one N atom replacing one O atom in amorphous In-Ga oxide (In:Ga atomic ratio 3:1), charge 0, with N bonded to Ga at 1.98 Å, In at 2.16 Å, In at 2.26 Å, In at 2.64 Å
functional: r2SCAN
remark: a learned potential made the glass
Bader charge of that N: -1.21 e

wurtzite GaN carrying Mg on the cation sublattice at 4.17% site occupancy and O on the anion sublattice at 4.17% site occupancy, σ = 0, monodomain, single SQS configuration, Ga<sub>46</sub>Mg<sub>2</sub>N<sub>46</sub>O<sub>2</sub>
functional: r2SCAN
remark: the same calculation in r2SCAN+rVV10 missed its lab check
piezoelectric constant d33: 2.7 pm/V
piezoelectric constant d31: -1.4 pm/V
piezoelectric constant d15: -3.1 pm/V
piezoelectric constant d33,f of a clamped film (along c): 2.03 pm/V

wurtzite Al<sub>0.67</sub>Sc<sub>0.33</sub>N(0001) film sandwiched between two Al(111) electrodes under short-circuit boundary conditions, 8 cation planes thick, ordered alloy with zigzag chains of the rarer cation, fcc Al strained to fit the film, abrupt single-domain model, with 1/3 F added for each outermost cation at its top interface, polarized toward the top interface
functional: r2SCAN+rVV10
remark: not checked against measurements; an electrode reconstructed
out-of-plane zero-field polarization of the structure in the film's middle (counted from the layered hexagonal structure): 104.6 μC/cm²
electric displacement field in the film's middle: 104.4 μC/cm²
out-of-plane strain in the film's middle (relative to the bulk at the same in-plane lattice): -0.1 %

gas-phase proton-transfer reaction MoOF<sub>4</sub> + CH<sub>3</sub>OH → MoO(CH<sub>3</sub>O)F<sub>3</sub> + HF
functional: ωB97M-V//ωB97X-D3(BJ)
remark: this method missed its lab check on activation energies
activation enthalpy at 298 K (from separated reactants, singlet path): 4.5 kJ/mol

c-In<sub>2</sub>O<sub>3</sub>, H<sub>i</sub>-N<sub>O</sub>, charge 0, C1 symmetry, local vibrational mode: the 2nd highest of 4, a bend or wag of H across its bond to N
functional: HSE06 at r2SCAN's lattice
harmonic wavenumber: 1019 cm-1

Si, Li<sub>i</sub>-Ga<sub>Si</sub>, charge 0, atom: Li with 1 Ga at 2.39 Å and 9 Si at 2.48 to 2.79 Å, part of the defect
functional: r2SCAN ΔSCF
remark: such values missed their lab check, which had only other elements; one k-point can split like atoms by about 0.3 eV
core-level Li 1s binding-energy shift (relative to interstitial Li at charge +1): -0.51 eV
initial-state part of the Li 1s shift (relative to interstitial Li at charge +1): -0.54 eV
final-state (screening) part of the Li 1s shift (relative to interstitial Li at charge +1): 0.03 eV

gaseous Ir(Me-amd), name: (N,N'-dimethylacetamidinato)iridium
functional: ωB97M-V//ωB97X-D3(BJ)
remark: not checked against measurements
vertical ionization energy: 6.08 eV
adiabatic ionization energy: 6.01 eV
vertical electron affinity: 0.12 eV
adiabatic electron affinity (the anion is rearranged): 0.84 eV
anion vertical detachment energy (the anion is rearranged): 1.34 eV

surface reaction CHC(C)O(ads) + O(ads) → CC(C)O(ads) + OH(ads) on Mo(321)
functional: optB88-vdW//rev-vdW-DF2
remark: not checked against measurements
reaction energy (each species adsorbed separately): 0.82 eV

Ir(acac)(CO)<sub>2</sub>* → Ir(CO)<sub>2</sub>* + acac* on Ir(111), acac: acetylacetonate
functional: harmonic transition-state theory on optB88-vdW//rev-vdW-DF2
remark: the same calculation in rev-vdW-DF2 missed its lab check on barriers; a much lower path may exist; DFT didn't follow the whole path
log10 of the forward rate constant in s⁻¹ (200 °C): 0.0
log10 of the forward rate constant in s⁻¹ (300 °C): 2.2
log10 of the forward rate constant in s⁻¹ (400 °C): 3.7
log10 of the backward rate constant in s⁻¹ (300 °C, per site at unit coverages): 5.8
log10 of the reaction probability per collision from the gas (300 °C): 0.0

amorphous Al<sub>2</sub>O<sub>3</sub> film surface with an areal OH density of 7.2/nm², reaction O-[C3H9Si]* + Mo(NMe2)4 → O-Mo(NMe2)3* + [C3H9Si]NMe2 (Mo(NMe2)4 = tetrakis(dimethylamido)molybdenum) at a full inhibitor layer of (dimethylamino)trimethylsilane (bound by SiMe3(NMe2) + H* → SiC3H9* + C2H7N; 2.7 per nm²), less one molecule per cell,, surface cell area 1.11 nm², p = 10 Pa
functional: transition-state theory on r2SCAN+rVV10
remark: not checked against measurements; an unconfirmed saddle; one patch of a glass that a learned potential made; the separated products may be too high; the slab has a lower form; with estimated vibrations
log10 of the net rate per site in s⁻¹, ignoring competing reactions (150 °C): -18.6
log10 of the net rate per site in s⁻¹, ignoring competing reactions (250 °C): -16.0
log10 of the net rate per site in s⁻¹, ignoring competing reactions (350 °C): -14.1

bare (111)-oriented copper surface, ordered monolayer of the sulfonic acid C12H26O3S (R-SO3H → RSO3* + ½ H2, R = dodecyl), areal density 3.64 nm⁻², 1-molecule supercell
functional: optB88-vdW on rev-vdW-DF2 geometries
remark: this kind of calculation missed its lab check; such changes were mostly too negative; noisy by about 0.05 eV
change in work function on coating: -0.26 eV

gas-phase DEA reaction SiO(OH) + e⁻ → Si(OH)⁻ + O
functional: B2GP-PLYP-D3(BJ)//ωB97X-D3(BJ)
remark: not checked against measurements
thermochemical threshold energy at 0 K: 5.35 eV

amorphous SiO2 with 4.1 OH per nm², reaction O-H* + Ru(cymene)(chd) → O-Ru(cymene)(chd·H)* (Ru(cymene)(chd) = (1,3-cyclohexadiene)(p-cymene)ruthenium) at a full inhibitor layer of bis(dimethylamino)dimethylsilane (bound by SiMe2(NMe2)2 + H* → SiC4H12N* + C2H7N; 2.1 per nm²), less one molecule per cell,, 1.45 nm² cell
functional: r2SCAN+rVV10
remark: not checked against measurements; one patch of a glass that a learned potential made; the reference layer relaxed to a lower form; the slab has a lower form
transition-state energy (relative to the separated reactants): -0.07 eV
activation barrier (from the adsorbed state): 0.88 eV
shift of the transition-state energy by the inhibitor (inhibited less uninhibited surface, each at its best site): 0.57 eV
reaction energy (from the separated reactants to the adsorbed products): -0.28 eV

the gas-phase dissociation BH2(CF3) → BH(CF3) + H
functional: CCSD(T)//ωB97X-D3(BJ)
remark: not checked against measurements
bond dissociation energy at 0 K: 4.56 eV

monoclinic ZrO<sub>2</sub> in P2<sub>1</sub>/c, Co<sub>Zr</sub>
functional: DD-RSH-CAM
remark: this method missed its lab check on levels
emission width at 300 K (electron capture at charge -1): 0.75 eV

Si–O bond cleavage in SiF<sub>3</sub>-OSiH<sub>3</sub> (a cluster model of SiO<sub>2</sub>) by HF together with H<sub>3</sub>O⁺ in aqueous solution, microsolvated by 3 additional H2O, c(preassociated etchant) = 1 mol/L, competing associative path, not the lowest path found
functional: DLPNO-CCSD(T)/CBS//B3LYP-D4 plus ωB97M-V/SMD solvation
remark: this method missed its lab check
Gibbs energy barrier at 25 °C (largest rise from the reactants or any minimum reached first): 47.0 kJ/mol

O interstitial in amorphous In-Ga-Zn-O (In:Ga:Zn = 10:1:1), site forming a peroxide in charge state 0, one O bonded to Ga (1.87 Å) and In (2.24 Å), the other to two In (2.21 and 2.30 Å)
functional: r2SCAN
remark: a learned potential made the glass; not checked against measurements, and a related check on crystals missed; the RPA puts such levels lower in energy; one site in one model
transition level below conduction band (0/-2): 0.20 eV

underdense amorphous InGaZnO<sub>4</sub> of density 5.24 g/cm³, In atom (bonded to 5 O; 2.87 Å from the defect) at interstitial H (charge -1; as a hydroxyl; nearest metals Zn at 2.4 Å, In at 2.7 Å, Zn at 2.8 Å, In at 2.9 Å and In at 2.9 Å)
functional: r2SCAN
remark: such values missed their lab check, which had only other elements; a learned potential made the glass; it may ionize in a larger cell; metals trap two of the electrons, and in HSE06 such forms are almost never as stable as charge +1
quadrupole coupling C_Q of ¹¹⁵In: -251 MHz
field-gradient asymmetry η: 0.71

monoclinic (P21/c) ZrO2 with Al on 12.5% of the cation sites and compensating vacancies on 3.12% of the O sites, with the dopants filling adjacent cation planes in turn, normal to the polar phase's a axis, Zr<sub>28</sub>Al<sub>4</sub>O<sub>62</sub> cell at its equilibrium lattice parameters
functional: LDA
remark: not checked against measurements
calculated band gap (counting any defect levels): 3.6 eV

wurtzite AlN with Y on 16.7% of the cation sites, stress-free, one quasi-random Al40Y8N48 cell, single domain
functional: r2SCAN
remark: not checked against measurements
piezoelectric constant e33: 1.74 C/m²
piezoelectric constant e31: -0.72 C/m²
piezoelectric constant e15: -0.38 C/m²
piezoelectric constant e31,f of a clamped film: -1.41 C/m²

InP, Y<sub>In</sub>, charge state 0, 1×10²⁰ defects per cm³
functional: HSE06 (partly with r2SCAN force constants) + T-matrix and Boltzmann transport
remark: the same calculation in r2SCAN missed its lab check
mean phonon-defect scattering rate from the force-constant change alone (0.5 THz): 0.092 ns⁻¹
mean phonon-defect scattering rate from the force-constant change alone (1 THz): 2.3 ns⁻¹
mean phonon-defect scattering rate from the force-constant change alone (1.5 THz): 34 ns⁻¹
mean phonon-defect scattering rate from the force-constant change alone (2 THz): 49 ns⁻¹
mean phonon-defect scattering rate from the force-constant change alone (3 THz): 16 ns⁻¹

P63mc 4H-SiC with 2.78% In occupancy of the C sublattice (1.3×10²¹ cm⁻³), periodically repeated neutral dopants, h site coordinated by 4 Si, r2SCAN lattice constants of the pristine host, site symmetry 3m, no SOC
functional: TASK on r2SCAN geometries
remark: not checked against measurements; another form is close in energy, and other methods may prefer it
calculated mean energy of the third-lowest majority-spin impurity band in the gap (above the valence band edge): 1.92 eV
calculated bottom of the third-lowest majority-spin impurity band in the gap (above the valence band edge): 1.54 eV
calculated top of the third-lowest majority-spin impurity band in the gap (above the valence band edge): 2.22 eV
filling of the third-lowest majority-spin impurity band in the gap: 88 %
share on In of the third-lowest majority-spin impurity band in the gap: 31 %
share on In's neighbors of the third-lowest majority-spin impurity band in the gap: 25 %

otherwise clean silicon(001)-2×1 with one carbon atom in the nearest like top site not bonded to the site, reaction SiH2Cl* → SiH2* + Cl* (decomposition of an adsorbed fragment; the group's Cl moves to a surface Si atom that is three or more bonds from its site, and its Si atom bonds to a surface Si atom that is two bonds from its site) at the two atoms of one dimer (Si-SiH2Cl and Si-Cl), 2.36 nm² simulation cell
functional: transition-state theory on RPBE//r2SCAN+rVV10
remark: r2SCAN+rVV10 missed its lab check on barriers; a state with two lone dangling bonds may have a lower, spin-polarized form
log10 of the rate constant of crossing the barrier in s⁻¹ (400 °C): 5.2
log10 of the rate constant of crossing the barrier in s⁻¹ (600 °C): 6.7
log10 of the rate constant of crossing the barrier in s⁻¹ (800 °C): 7.7
log10 of the rate constant of crossing the barrier in s⁻¹ (1000 °C): 8.3

SiH<sub>2</sub>F(ads) → SiHF(ads) + H(ads) on the W(110) surface
functional: r2SCAN+rVV10//rev-vdW-DF2
remark: the same calculation in rev-vdW-DF2 missed its lab check
activation barrier from the adsorbed reactant: 0.04 eV

GaAs(110), with one OH on each top Ga and one H on each top As, etch step *Ga + *OH + HF(g) + HF(g) → *Ga-F + HF(g) + H2O(g) (HF turning OH into H2O, with a second HF as the proton's relay), in-plane supercell area: 1.35 nm2
functional: r2SCAN+rVV10
remark: the surface is metastable, as it has a lower form
length of the new Ga-F bond in the product: 1.79 Å

clean C54 TiSi<sub>2</sub>(001) surface, Xe atom (bonded to Ti of the surface) of reacted XeF2 (split into Xe (on Ti) and 2 × F (on Ti)), θ = 0.64 nm⁻²
functional: PBEsol ΔSCF on r2SCAN+rVV10 geometries
remark: not checked against measurements; the thin slab distorts; the surface is metastable, as it has a lower form; other products may be lower
core-level Xe 3d5/2 binding-energy shift (relative to Xe bonded to 2 F in gaseous XeF2, after adding the adsorbate-free surface's work function): -4.66 eV

tetragonal rutile SnO<sub>2</sub>, N<sub>O</sub>, charge +2, spin 1/2, about C1 symmetry, nucleus: Sn with 6 O at 2.04 to 2.09 Å, 4.31 Å from the atom with the most spin
functional: r2SCAN on HSE06 geometries
remark: this charge is never the stable one; the isotropic part lacks core polarization
isotropic ¹¹⁹Sn hyperfine coupling a: 25.6 MHz
axial ¹¹⁹Sn hyperfine coupling b (A∥ = a + 2b): 0.52 MHz

splitting of chemisorbed C<sub>2</sub>H<sub>5</sub> into adsorbed CH<sub>3</sub>CH and a hydrogen adatom on Al-terminated RuAl(100)
functional: optB88-vdW//rev-vdW-DF2
remark: the same calculation in rev-vdW-DF2 missed its lab check
activation barrier from the adsorbed reactant: 1.96 eV

gaseous Y(OH)3⁻, doublet, anion of: trihydroxoyttrium
functional: ωB97X-D3(BJ)
remark: a structure keeps a stray imaginary mode
Y-O distance (center to ligand): 2.067 Å
O-Y-O angle: 112 degrees

cleavage of the Ge–O bond by HF in water for the Ge(OH)<sub>2</sub>F-OSiH<sub>3</sub> cluster model of oxidized SiGe, with 3 extra explicit water molecules and 1 M etchant, via an associative route other than the lowest route identified
functional: ωB97M-V/SMD//B3LYP-D4
remark: this method missed its lab check
Gibbs energy barrier at 25 °C (largest rise from the reactants or any minimum reached first): 29.9 kJ/mol

gas-phase dissociative electron attachment e⁻ + InCl2(OEt) → InCl2 + OEt⁻
functional: CCSD(T)//ωB97X-D3(BJ)
remark: not checked against measurements
thermochemical threshold energy at 0 K: 1.38 eV

gaseous Al(OEt)3, name: triethoxoaluminium
functional: binary-encounter-Bethe (BEB) theory on Hartree-Fock orbitals with an ωB97M-V threshold
remark: not checked against measurements
electron-impact ionization rate coefficient (Maxwellian electrons, kT = 2 eV): 3.1e-16 m³/s
electron-impact ionization rate coefficient (Maxwellian electrons, kT = 3 eV): 3e-15 m³/s
electron-impact ionization rate coefficient (Maxwellian electrons, kT = 5 eV): 2.3e-14 m³/s
electron-impact ionization rate coefficient (Maxwellian electrons, kT = 10 eV): 1.4e-13 m³/s